Computed values

Formula	Space group	System	Method	Near-Fermi-level density of states (DOS, window half-width ≈ 0.2 eV) [states/eV per atom]
Cu2AuLa	R3m	(11-20) face, 8.6 Å thick film	PBEsol	0.608